YMgPt2 (space group P4/mmm) by r2SCAN -> absorption of a small sphere in water (400 to 700 nm) 27 μm²/μm³, absorption of a small sphere in water (700 to 1350 nm) 4.4 μm²/μm³
C6H4CuN5 (space group P-1, no. 2) by r2SCAN+rVV10 shifted to the HSE06 gap -> refractive index at long wavelengths 1.97, electronic permittivity 3.86, refractive index at 589 nm 2.07, birefringence at long wavelengths 0.501, birefringence at 589 nm 0.579, Abbe number 10
Tl3LaTb2Te6 (space group C2/m) by r2SCAN+rVV10 -> energy of formation -1.3 eV/atom
BaMg3Pt (space group Pm-3m, no. 221) by r2SCAN -> mean Bader charge (Ba) 0.98 e, mean Bader charge (Mg) 1.22 e, mean Bader charge (Pt) -4.65 e
CuInS2 (space group Pnma, no. 62) by r2SCAN shifted to the HSE06 gap -> calculated onset above band gap 0.14 eV, onset of direct absorption at 10 per μm 2.14 eV, direct absorption at 589 nm 9.0 per μm, efficiency of an ideal solar cell 0.5 μm thick by direct absorption 29.4 %
Mn2Cu4InSn (space group R-3m, no. 166) by r2SCAN -> reflectance (450 nm) 46 %, reflectance (550 nm) 47 %, reflectance (633 nm) 50 %, reflectance (650 nm) 51 %
Mn2PtBr8 (space group C2/m, no. 12) by r2SCAN+U+rVV10 -> mean spins with what they induce (Mn) 5 μB
NaTlCaCl6 (space group P-31c, no. 163) by HSE06 -> calculated band gap 3.7 eV
Ca2TaWO6 (space group P21/c, no. 14) by HSE06 -> sizes of the largest moments within atomic spheres (W) 1.37 μB
Cs2PdF6 (space group Fm-3m, no. 225) by r2SCAN -> energy of formation -2.4 eV/atom
MnSAt (space group Pmmn, no. 59) by r2SCAN+rVV10 -> mean Bader charge (Mn) 1.23 e, mean Bader charge (S) -0.95 e, mean Bader charge (At) -0.28 e
Sr2CmO4 (space group Pbam, no. 55) by r2SCAN shifted to the HSE06 gap -> refractive index at long wavelengths 2.10, electronic permittivity 4.40, refractive index at 589 nm 2.36, birefringence at long wavelengths 0.227, birefringence at 589 nm 0.443, onset of direct absorption at 1 per μm 1.93 eV
SrCaNi2P2 (space group P-3m1, no. 164) by r2SCAN -> elastic constant (C11) 181 GPa, elastic constant (C12) 79.9 GPa, elastic constant (C13) 44.1 GPa, elastic constant (C33) 130 GPa, elastic constant (C44) 42.2 GPa, elastic constant (C14) 1.9 GPa
MoCrMnGa (space group F-43m, no. 216) by r2SCAN+SOC -> spin magnetisation 1.04 T
FrCrV2O7 (space group P2/c, no. 13) by r2SCAN+U -> net moment 0.3 μB/atom
Sn4BiSbTe2 (space group P2/m, no. 10), 121Sb Mössbauer parameters by r2SCAN+rVV10 -> isomer shift against InSb (Sb) -0.77 mm/s, quadrupole coupling (Sb) -1.31 mm/s, field gradient Vzz (Sb) 2.99 ×10²¹ V/m², field gradient's asymmetry (Sb) 0.46
K2PaUSe4 (space group P2/m, no. 10) by r2SCAN+rVV10 -> largest spin moment within a sphere 2.65 μB
La2Cu4AgGe3 (space group P-4m2, no. 115) by r2SCAN -> permittivity at 633 nm (ε1) -0.99, permittivity at 633 nm (ε2) 15
CsRbGd2O4 (space group P-6m2, no. 187) by r2SCAN -> hole mass (in the ab plane) 5.4 m_e, hole mass (along c) 17 m_e
KFeSe2 (space group C2/c, no. 15) by r2SCAN+rVV10 -> electrons per atom (filled shells, K 3p) 6.0, band centre from the valence band top (filled shells, K 3p) -13.81 eV, electrons per atom (filled shells, Fe 3d) 6.3, band centre from the valence band top (filled shells, Fe 3d) -3.67 eV, electrons per atom (filled shells, Se 4p) 4.9, band centre from the valence band top (filled shells, Se 4p) -2.42 eV
Ca6VO8 (space group I4/mmm) by HSE06 -> calculated least direct gap 2.80 eV
ordered Hf0.75Zr0.25Ir3 (space group P4/mmm, no. 123) by r2SCAN -> energy of formation -0.8 eV/atom
CuC10N2H8Cl4 (space group P-1, no. 2) by r2SCAN+rVV10 -> shear modulus 5.8 GPa, Young's modulus 15.1 GPa, Poisson ratio 0.31, density 1.95 g/cm³, hydrostatic bulk modulus 12.5 GPa, universal anisotropy index 2.7
Y3InO (space group Ama2, no. 40) by r2SCAN+rVV10 -> energy of formation -1.6 eV/atom